DFT results

Q: What does HSE06-D3(BJ)//r2SCAN+rVV10 give for the reaction Ru(acac)2(CO)2 → Ru(acac)(CO)2* + acac* (Ru(acac)2(CO)2 = bis(acetylacetonato)dicarbonylruthenium) on a-TiO2 slab with 4.1 surface OH per nm² (1.46 nm² surface unit cell) (remark: r2SCAN+rVV10 missed its lab check on barriers; one patch of a glass that a learned potential made; the saddle may be that of another motion)?
A: The TS energy relative to separated reactants is -0.98 eV and the highest barrier measured from an on-path minimum is 0.71 eV.

Task: estimate the transition-state theory on rev-vdW-DF2//r2SCAN+rVV10 result for the reaction [C6H6N]* + HfCpCl3 → Cl* + [C6H6N]Hf(C5H5)Cl2* (HfCpCl3 = trichloro(cyclopentadienyl)hafnium) at a full inhibitor layer of aniline (bound by aniline → C6H6N* + ½ H2; 2.7 per nm²) on W (110), bare (surface cell area 1.48 nm², p = 10 Pa) (remark: not checked against measurements; an unconfirmed saddle; with estimated vibrations).
Answer: log10 of the first-order rate constant for reaction of the adsorbed species, in s⁻¹, at 250 °C 8.5

Q: What does r2SCAN+rVV10 give for the reaction Ru(tmm)(CO)3 → C7H5O3Ru* + H* (by C-H scission; Ru(tmm)(CO)3 = tricarbonyl(trimethylenemethane)ruthenium) at a full inhibitor layer of trimethoxy(propyl)silane (bound by Si(nPr)(OMe)3 → SiC6H15O3* + ½ H2; 1.4 per nm²) on Co (0001), bare (1.47 nm² surface unit cell) (remark: the inhibitors move aside, over an unknown barrier)?
A: The Bader charge of the reacting Co atom at the transition state is 0.06 e, the Bader charge of the reacting C atom at the transition state is -0.41 e and the Bader charge of the reacting H atom at the transition state is -0.10 e.

Q: What does ωB97M-V//r2SCAN+rVV10 give for the reaction Hf(NMe2)4 → HfC8H24N4(H)* (in which the surface's O-H bond parts, with what it took from the surface in brackets; Hf(NMe2)4 = tetrakis(dimethylamido)hafnium) at a full inhibitor layer of butanoic acid (bound by nPrCOOH + OH* → C4H7O2* + H2O; 5.0 per nm²) on a-HfO2 slab with 6.7 surface OH per nm² (1.19 nm² surface unit cell) (remark: not checked against measurements; a product has no bond to the surface, and might desorb; a surface atom is drawn up, over an unknown barrier; one patch of a glass that a learned potential made)?
A: The final-state energy with products adsorbed, relative to reactants at infinite separation is 2.31 eV.

Q: What does r2SCAN+rVV10 give for an inhibitor layer of (dimethylamino)dimethyl(octyl)silane (bound by SiMe2(nOct)(NMe2) → SiC12H28N* + ½ H2) on pristine (100) surface of TiN (A = 1.78 nm², θ = 0.6 molecules nm⁻²) (remark: this layer may not form)?
A: The E_vac − EF is 2.56 eV.

Q: What does rev-vdW-DF2//r2SCAN+rVV10 give for the reaction Hf(NMe2)4 → C8H23HfN4* + H* (by C-H scission; Hf(NMe2)4 = tetrakis(dimethylamido)hafnium) at a full inhibitor layer of aniline (bound by aniline → C6H6N* + ½ H2; 3.0 per nm²), less one molecule per cell, on Rh (111), bare (0.99 nm² surface unit cell) (remark: not checked against measurements; its electronic state is in doubt; r2SCAN+rVV10's magnetism here may be an artefact)?
A: The TS energy relative to separated reactants is -0.81 eV, the activation energy Ea referenced to the adsorbed state is 0.33 eV, the shift of the transition-state energy by the inhibitor, inhibited less uninhibited surface, each at its best site is 2.04 eV and the final-state energy with products adsorbed, relative to reactants at infinite separation is -1.36 eV.

Q: What does optB88-vdW//r2SCAN+rVV10 give for tris(tert-butoxy)(hydroxy)silane adsorbed on a full inhibitor layer of (dimethylamino)trimethylsilane (bound by SiMe3(NMe2) + H* → SiC3H9* + C2H7N; 0.7 per nm²) on SiOCH model surface of methylated a-SiO2 (2.8 Si-CH3/nm², 1.4 OH/nm²) (1.45 nm² surface unit cell) (remark: not checked against measurements; one patch of a glass that a learned potential made; the slab may have a lower form)?
A: The molecular adsorption energy, E(surface + molecule) − E(surface) − E(molecule) is -1.28 eV.

Task: estimate the transition-state theory on optB88-vdW//r2SCAN+rVV10 result for the reaction MoF6 → MoF4* + F* + F* at a full inhibitor layer of butylphosphonic acid (bound by BuPO3H2 → PC4H10O3* + ½ H2; 5.9 per nm²), less one molecule per cell, on Mo (110), bare (surface cell area 1.54 nm², p = 10 Pa) (remark: not checked against measurements; each molecule is taken to wait as the bound ion; from a constrained structure, not a true saddle; its electronic state is in doubt; other bonds change too; the adsorbed precursor is ionized, so this holds only at about one per cell; the final products' energy is unknown; the reference layer relaxed to a lower form; the top may be a constrained point on the way into the layer; with estimated vibrations).
Answer: log10(net TOF / s⁻¹) at 250 °C, without competing reactions -19.0, log10(net TOF / s⁻¹) at 400 °C, without competing reactions -12.0 and log10(net TOF / s⁻¹) at 550 °C, without competing reactions -7.7

Task: estimate the transition-state theory on r2SCAN+rVV10 result for (cyclopentadienyl)indium adsorbed on a full inhibitor layer of aniline (bound by aniline + OH* → C6H6N* + H2O; 4.5 per nm²), less one molecule per cell, on amorphous Al2O3 with 7.2 OH per nm² (1.11 nm² cell, gas at 10 Pa) (remark: not checked against measurements; one patch of a glass that a learned potential made; the slab has a lower form; with estimated vibrations).
Answer: log10 θeq of the intact molecule at 250 °C, neglecting reactions -8.6

Task: estimate the transition-state theory on HSE06-D3(BJ)//r2SCAN+rVV10 result for the reaction Ru(dmbd)(CO)2* + H2 → RuH(CO)2(dmbd·H)* on hydroxylated monoclinic ZrO2(-111), with 4.5 bridging OH per nm², carrying the product of Ru(dmbd)(CO)3 → Ru(dmbd)(CO)2* + CO (surface cell area 1.33 nm², p = 10 Pa) (remark: not checked against measurements; an unconfirmed saddle; with estimated vibrations).
Answer: log10 of the first-order rate constant for reaction of the adsorbed species, in s⁻¹, at 250 °C 0.0

Task: estimate the transition-state theory on optB88-vdW//r2SCAN+rVV10 (no better than guessing on published processes) result for the initial uptake of Hf(NO3)4 with no inhibitor on wurtzite CoO(0001) with 5.7 bridging OH per nm² (a model of cobalt's native oxide) versus amorphous SiO2 with 4.1 OH per nm² (precursor at 10 Pa) (remark: r2SCAN+rVV10 missed its lab check on sticking probabilities; first steps on ideal surfaces, not a film's selectivity; one patch of a glass that a learned potential made; the limits are for a further step that takes 1 s or no time; the slab has a lower form; this approach missed its lab check on selectivity; this method nearly closes the oxide's gap; uptake on oxidised Co may be too high).
Answer: lower-bound log₁₀ uptake-rate ratio, oxidised Co/SiO2, at 150 °C 0.0 and upper limit of the common logarithm of the ratio of the uptake rate on oxidized cobalt to that on SiO2 at 150 °C 1.5

Task: estimate the optB88-vdW//r2SCAN+rVV10 result for the reaction Ru(tmm)(CO)3 → Ru(tmm)(CO)2* + CO (Ru(tmm)(CO)3 = tricarbonyl(trimethylenemethane)ruthenium) at a full inhibitor layer of acetic acid (bound by AcOH + OH* → C2H3O2* + H2O; 4.1 per nm²) on amorphous MoO3 with 4.1 × 10¹⁴ OH/cm² (model of Mo native oxide) (1.46 nm² surface unit cell) (remark: not checked against measurements; from a constrained structure, not a true saddle; one patch of a glass that a learned potential made; the reference layer relaxed to a lower form).
Answer: shift of the transition-state energy by the inhibitor, inhibited less uninhibited surface, each at its best site 0.47 eV